crystal	system	theory	remark	result
Si52N56H16 supercell representing Si-rich amorphous SiN:H with 13 at% H	reaction Si-Si + HF → Si-F + H-Si of one molecule with one Si-Si bond, at one 2.6 Å bond picked for a low transition state, with the attacked Si bonded to 2 N and 2 Si, and the leaving Si to 1 N and 3 Si at angles of 109°, 112° and 126° to the bond	transition-state theory on r²SCAN+rVV10	not checked against measurements; the glass is a bond-switching model; may be several orders of magnitude too high; no tunnelling or back reaction	common logarithm of the rate constant in s⁻¹ at T = 25 °C, given a molecule neighboring the bond -1.9; log10 of the reaction rate per bond in s⁻¹ at 25 °C, in equilibrium with the gas at 1 bar -1.9
transition state of the gas-phase addition Nb((CH3)3CN)(N(CH3)2)3 + HCl → Nb((CH3)3CNH)(N(CH3)2)3Cl	singlet path	ωB97X-D3(BJ)	-	imaginary frequency magnitude 929 cm^-1; Hirshfeld fragment charge (first reactant) 0.24 e
Hf(NH)Cl4(a) → Hf(NH)Cl3(a) + Cl(a) on HfN(100)-Hf/N	-	harmonic transition-state theory on rev-vdW-DF2	this method missed its lab check on barriers; the program warned about an electronic state; the barrier may be too low, as DFT didn't follow the whole path	log10 kf(200 °C) in s⁻¹ 7.0; log10 kf(300 °C) in s⁻¹ 8.0; log10 kf(400 °C) in s⁻¹ 8.7; log10 kb (s⁻¹ per site, unit coverages) at 300 °C 3.7
H2S adsorbed on bare RuAl(110)	coverage 1.00 per nm², intact	rev-vdW-DF2	at best metastable, as a reacted form is lower in r2SCAN+rVV10	shortest adsorbate–surface S–Ru distance 2.33 Å
pristine Ru(0001)	reaction Hf(NMe2)4 → C8H23HfN4* + H* (by C-H scission; Hf(NMe2)4 = tetrakis(dimethylamido)hafnium) at a full inhibitor layer of bis(dimethylamino)dimethylsilane (bound by SiMe2(NMe2)2 → SiC6H17N2* + ½ H2; 1.9 per nm²), 1.57 nm² cell, gas at 10 Pa	transition-state theory on optB88-vdW//r²SCAN+rVV10	not checked against measurements; the inhibitors move aside, over an unknown barrier; with estimated vibrations	kB T² d ln k/dT for the reaction from the adsorbed state at 250 °C 1.22 eV; log10 of the rate constant from the adsorbed state in s⁻¹ at 250 °C -3.1; decadic logarithm of the reverse reaction rate constant, k in s⁻¹, at 250 °C 6.6; decadic logarithm of the reaction probability per incident molecule at 250 °C -14.8
the reaction cyclo[CH(SiI3)CHCHCHCH]* → (Cp)* + SiI3* on Si-terminated C54-TiSi2(111)	-	harmonic transition-state theory on RPBE//rev-vdW-DF2	the surface itself rearranges; a lower path, on which other bonds change too, may exist	log10 kb (s⁻¹ per site, unit coverages) at 300 °C -0.8
gas-phase DEA pathway from GeCl(NH2)2 to the fragment anion NH2⁻ and its neutral counterpart GeCl(NH2)	-	r²SCAN-D4//ωB97X-D3(BJ)	not checked against measurements	reaction threshold energy from thermochemistry at 0 K 0.93 eV
amorphous indium zinc oxide with an atomic In:Zn ratio of 1:2	O atom (bonded to 2 In and 2 Zn; 2.85 Å from the defect) (the higher in shift of 2 such) at an O vacancy holding two H (charge 0; as two H on metals; the missing O was bonded to 4 In; nearest metals In at 2.3 Å, In at 2.6 Å, In at 2.6 Å, In at 2.8 Å and Zn at 3.0 Å)	DFT (r2SCAN)	not checked against measurements; a learned potential made the glass; with the core hole its sign may differ	initial-state chemical shift of the O 1s binding energy from its mean in the defect-free film 0.28 eV; O 1s binding energy shift in the initial-state approximation, relative to the same atom without the defect -0.08 eV
wurtzite AlN doped with 50% Sc on the cation sites	(0001) film at -3% biaxial strain, one quasi-random Al24Sc24N48 cell	r²SCAN+rVV10	-	V/N_cation 23.81 Å3; ratio of the c to the a lattice parameter 1.554; average internal parameter u 0.3929; σin-plane, mean (+ tensile, − compressive) -5.5 GPa
amorphous In-Ga-Zn-O (In:Ga:Zn = 1:3:6)	O atom (bonded to 1 In, 1 Ga and 2 Zn; 3.79 Å from the defect) at interstitial H (charge -1; as H on metal; nearest metals Ga at 1.6 Å, Zn at 1.9 Å, Ga at 2.5 Å, Zn at 3.2 Å and Zn at 3.5 Å)	LAK on r²SCAN geometries	such values missed their lab check; a learned potential made the glass; usually not the lowest form at this charge; the sign means little, as η is near 1	C_Q (e²qQ/h) of ¹⁷O -2.31 MHz
wurtzite GaN doped with Zr (12.5% of cation sites), charge-compensated by cation vacancies (4.17% of cation sites)	stress-free, one quasi-random Ga40Zr6N48 cell	DFT (LDA)	not checked against measurements	k_t² 7.5 %
gaseous HfCl(NMe2)	name: chloro(dimethylamido)hafnium	ωB97M-V//ωB97X-D3(BJ)	the spin-orbit correction may lower a closed shell slightly too much	energy of the relaxed cation relative to the cation at the neutral geometry -0.29 eV; change in anion energy upon geometry optimization from the neutral structure -0.15 eV